Sn3Pb5O12 (P1)
functional: DFT (PBEsol)
formation energy: -1.25 eV atom⁻¹

cubic CsCdCl3 (Pm-3m, no. 221), (001)-plane biaxial strain: +4.5%
functional: SevenNet-0+D3(BJ) (machine-learned potential)
wavenumber of the lowest-lying optical phonon at the Brillouin zone centre (negative if imaginary): -36.09 cm^-1

zirconium vanadium nitride (ZrV5N6) (P-3m1, no. 164)
functional: DFT (PBEsol)
formation energy: -1.24 eV atom⁻¹

Cs2Ge2O3 (R-3m, no. 166)
functional: MACE-MPA-0 (machine-learned potential)
elastic stiffness constant C44: 8.78 GPa
Hill-averaged Poisson ratio: 0.208
aggregate compressional wave velocity VP: 3.395 km/s
speed of sound (shear waves, polycrystal): 2.062 km/s
θD^el: 228.3 K